DFT results

Mo (Im-3m, No. 229), gold replacing molybdenum at the 71-degree mixed (1/2)⟨111⟩ dislocation, 1/2⟨111⟩(110) slip system, dislocation line along ⟨111⟩, one defect every 8.1 Å along the dislocation; DFT-PBEsol; distance from Au to its nearest atom (at the core): 2.65 Å; Löwdin charge of Au (at the core): 0.53 e; distance of its best site from the core's centre: 2.1 Å; excess Voronoi volume of its best site in the clean core: 12.4 %